Simulation summary

compound; system; theory; mean distance to the nearest neighbour [Å]; height between the outermost atoms [Å]; distance from a replaced site to the nearest atom of the rest of the film [Å]
Ba3 Ca1; thin (110)-oriented layer, roughly 14 Å in thickness, outermost Ba sites occupied by La; PBEsol; 3.702; 9.761; 3.543